DFT results

Calculations on YFeGe2O7 (C2/m, No. 12) with r2SCAN+U yield a number of 4d electrons per yttrium atom in filled states of 1.1, a centre of gravity of the occupied Y 4d states with respect to the top of the valence band of -2.89 eV, a number of 3d electrons per iron atom in filled states of 5.6, a centre of gravity of the occupied Fe 3d states with respect to the top of the valence band of -5.40 eV, a number of 4s electrons per germanium atom in filled states of 0.5 and a centre of gravity of the occupied Ge 4s states with respect to the top of the valence band of -7.15 eV.

Calculations on LaRh4Bi (F-43m) with r2SCAN meta-GGA yield a number of 5d electrons per lanthanum atom in filled states of 2.3, a centroid of the occupied La 5d PDOS (EF = 0) of -2.86 eV, a number of 4f electrons per lanthanum atom in filled states of 0.2, a centroid of the occupied La 4f PDOS (EF = 0) of -1.77 eV, a number of 4d electrons per rhodium atom in filled states of 8.3 and a centroid of the occupied Rh 4d PDOS (EF = 0) of -2.31 eV.